Simulation summary

CdCaCl4, nanosheet, +3% uniaxial strain in its plane, at right angles to a shortest lattice vector, other dimensions held | DFT-PBE | energy relative to the unstrained cell: 2.215 meV/atom | uniaxial stress, positive in tension: 0.693 N/m